DFT results

Within RPBE//rev-vdW-DF2, N2H4 adsorbed on Ru(0001) with an F precoverage of 11.8 nm⁻² (in-plane cell area 1.02 nm²) (remark: the same calculation in rev-vdW-DF2 missed its lab check on clean surfaces) is found to have an E_ads (negative if bound) of -1.80 eV and a change in E_ads with respect to the pristine surface (positive = less strongly bound) of -1.02 eV.
MoOF4 adsorbed on Mo(110) precovered with 10.7 F per nm² (1.12 nm² cell) was studied in rev-vdW-DF2 (remark: this method missed its lab check on clean surfaces; the layer rearranges into a higher form than its reference, and a lower one may exist; an adsorbed state may be short-lived; the layer has a lower arrangement that the search missed), where its E_ads (negative if bound) equals -2.38 eV.
CH2CCHCCH adsorbed on Ir(100) was studied in r²SCAN+rVV10//rev-vdW-DF2 (remark: the same calculation in rev-vdW-DF2 missed its lab check), where its E_ads (negative if bound) equals -6.42 eV and its formation energy with CH4(g) and H2(g) as reference states equals 3.92 eV.
Within rev-vdW-DF2, Si3H8/Mo3Si(110) (Si termination, N(CH3)2 precoverage 3.7 nm⁻²) (in-plane cell area 1.35 nm²) (remark: this method missed its lab check on clean surfaces; the layer rearranges into a higher form than its reference, and a lower one may exist; an adsorbate has partly split; the search may have missed a lower arrangement of the layer) is found to have an E_ads (negative if bound) of -1.52 eV.
the CHF3/MgO(100) adsorption system with a bare substrate (intact molecule, surface coverage 0.71 nm^-2) was studied in rev-vdW-DF2//r²SCAN+rVV10 (remark: not checked against measurements), where its adsorption energy E_ads (negative = exothermic) equals -0.23 eV.
Within ωB97M-V//r²SCAN+rVV10, OH adsorbed on α-cristobalite SiO2(101) with 4.9 NH2 per nm² (coverage 0.61 per nm², intact) (remark: not checked against measurements; the surface is metastable, as it has a lower form; at best metastable, as a reacted form is lower in r2SCAN+rVV10) is found to have an adsorption energy E_ads (negative = exothermic) of -0.38 eV.
CH4 adsorbed on bare IrO2(110) (coverage 0.83 per nm², intact) was studied in rev-vdW-DF2 (remark: the same calculation in r2SCAN+rVV10 missed its lab check; the thin slab distorts), where its adsorption energy E_ads (negative = exothermic) equals -0.67 eV.
Within r²SCAN+rVV10//rev-vdW-DF2, CH4 on Si-terminated tetragonal MoSi2(112) with 6.5 CH3 nm⁻² preadsorbed (in-plane cell area 1.24 nm²) (remark: the same calculation in rev-vdW-DF2 missed its lab check on clean surfaces; the surface itself rearranges; the layer has a lower arrangement that the search missed; may include a further rebuilding of the surface) is found to have an E_ads (negative if bound) of -0.14 eV and a change in E_ads with respect to the pristine surface (positive = less strongly bound) of 0.01 eV.
SiCl2F2 adsorbed on the Co/Si-terminated CoSi2(110) surface was studied in RPBE//rev-vdW-DF2 (remark: the same calculation in rev-vdW-DF2 missed its lab check), where its E_ads (negative if bound) equals 0.19 eV and its formation energy referenced to gas-phase HF, SiH4, HCl and H2 equals -3.50 eV.
Ti(NMe2)4 adsorbed on GaN(0001), with OH on three in four of the top Ga atoms and H2O on the rest (intact molecule, surface coverage 0.95 nm^-2) was studied in RPBE-D3//r²SCAN+rVV10 (remark: not checked against measurements; the slab has an unscreened polarization field; the surface is metastable, as it has a lower form; at best metastable, as a reacted form is lower in r2SCAN+rVV10), where its adsorption energy E_ads (negative = exothermic) equals -0.72 eV.
Within r²SCAN+rVV10//rev-vdW-DF2, CH3 adsorbed on the Al-terminated Al3Ti(110) surface pre-covered by 12.1 C nm⁻² (in-plane cell area 1.4 nm²) (remark: the same calculation in rev-vdW-DF2 missed its lab check on clean surfaces; the surface itself rearranges; the layer rearranges into a lower form than its reference; the search may have missed a lower arrangement of the layer; may include a further rebuilding of the surface) is found to have an E_ads (negative if bound) of -2.53 eV and a change in E_ads with respect to the pristine surface (positive = less strongly bound) of -0.77 eV.
MeOH adsorbed on β-Si3N4(10-10) with 4.5 NH2 and 4.5 NH per nm² (intact molecule, surface coverage 0.76 nm^-2) was studied in r²SCAN+rVV10 (remark: not checked against measurements), where its adsorption energy E_ads (negative = exothermic) equals -0.68 eV.
Within r²SCAN+rVV10, octafluorocyclobutane adsorbed on hydroxylated monoclinic HfO2(001), with 7.6 bridging OH per nm² (intact molecule, surface coverage 0.95 nm^-2) (remark: not checked against measurements) is found to have an adsorption energy E_ads (negative = exothermic) of -0.51 eV.
WOCl4* on Si-terminated tetragonal WSi2(112) with O* preadsorbed at 12.1 nm⁻² (in-plane cell area 1.24 nm²) was studied in optB88-vdW//rev-vdW-DF2 (remark: the same calculation in rev-vdW-DF2 missed its lab check on clean surfaces; the surface itself rearranges; it may split as it lands; may include a further rebuilding of the surface), where its E_ads (negative if bound) equals -1.62 eV.
Within r²SCAN+rVV10//rev-vdW-DF2, H2 adsorbed on the mixed aluminum/cobalt-terminated (110) face of CoAl already covered with 3.3 N(CH3)2 species per square nanometer (in-plane cell area 0.91 nm²) (remark: the same calculation in rev-vdW-DF2 missed its lab check on clean surfaces; the slab's lower magnetic state isn't used) is found to have an E_ads (negative if bound) of -0.08 eV.
Ru(CO)4 adsorbed on Ru/Si-terminated CsCl-type RuSi(110) precovered with 3.1 N(CH3)2 per nm² (in-plane cell area 0.97 nm²) was studied in RPBE//rev-vdW-DF2 (remark: the same calculation in rev-vdW-DF2 missed its lab check on clean surfaces; the surface itself rearranges), where its E_ads (negative if bound) equals -1.22 eV.
Within rev-vdW-DF2, Al(N(CH3)2)3 adsorbed on Al-terminated RuAl(100) precovered with 16.1 O per nm² (1.61 nm² cell) (remark: this method missed its lab check on clean surfaces; the surface itself rearranges; the layer rearranges into a lower form than its reference; may include a further rebuilding of the surface) is found to have an E_ads (negative if bound) of -3.35 eV and a change in E_ads with respect to the pristine surface (positive = less strongly bound) of -0.39 eV.
Within HSE06-D3//r²SCAN+rVV10, Hf(NMe2)4 adsorbed on fluorinated wurtzite ZnO(0001), with 5.6 bridging F per nm² (intact molecule, surface coverage 0.92 nm^-2) (remark: not checked against measurements; the gap nearly closes, so it's sensitive to the cell and method; the slab has an unscreened polarization field; a bond of the surface opens) is found to have an adsorption energy E_ads (negative = exothermic) of -3.79 eV.
atomic Cl adsorbed on Si-terminated TaSi2(10-12) precovered with 7.9 Br per nm² (1.53 nm² cell) was studied in rev-vdW-DF2 (remark: this method missed its lab check on clean surfaces; the surface itself rearranges; the layer rearranges into a lower form than its reference; may include a further rebuilding of the surface), where its E_ads (negative if bound) equals -2.73 eV and its change in E_ads with respect to the pristine surface (positive = less strongly bound) equals 0.90 eV.
Within rev-vdW-DF2, H2O adsorbed on Si-terminated MnP-type RhSi(011) (axes b < a < c) precovered with 12.6 Si per nm² (in-plane cell area 1.58 nm²) (remark: this method missed its lab check on clean surfaces; the surface itself rearranges; the layer rearranges into a higher form than its reference, and a lower one may exist; the search may have missed a lower arrangement of the layer) is found to have an E_ads (negative if bound) of -0.45 eV and a change in E_ads with respect to the pristine surface (positive = less strongly bound) of 0.20 eV.
aniline adsorbed on graphite(0001) (intact molecule, surface coverage 0.77 nm^-2) was studied in rev-vdW-DF2//r²SCAN+rVV10, where its adsorption energy E_ads (negative = exothermic) equals -0.57 eV.
Cu(hfac)(vtms) adsorbed on Al-terminated θ-CuAl2(001) precovered with 5.5 C2H5 per nm² (1.83 nm² cell, hfac: hexafluoroacetylacetonate, vtms: vinyltrimethylsilane, SiC5H12) was studied in rev-vdW-DF2 (remark: this method missed its lab check on clean surfaces; the surface itself rearranges; it may split as it lands), where its E_ads (negative if bound) equals -0.85 eV.
CHF3 adsorbed on hydroxylated bixbyite In2O3(111), with 3.4 bridging OH per nm² (coverage 0.56 per nm², intact) was studied in HSE06-D3//r²SCAN+rVV10 (remark: not checked against measurements), where its adsorption energy E_ads (negative = exothermic) equals -0.47 eV.
BF3 adsorbed on bare rutile SnO2(110) (coverage 0.78 per nm², intact) was studied in r²SCAN+rVV10 (remark: not checked against measurements; depends on the slab's thickness; at best metastable, as a reacted form is lower in r2SCAN+rVV10), where its adsorption energy E_ads (negative = exothermic) equals -1.07 eV.